DFT results

At the r2SCAN meta-GGA level, rhombohedral CsO3Cl (R3m) shows a ΔEf of -0.9 eV/atom. Experimentally, it has a formation enthalpy of -98.4 kcal/mol (298 K).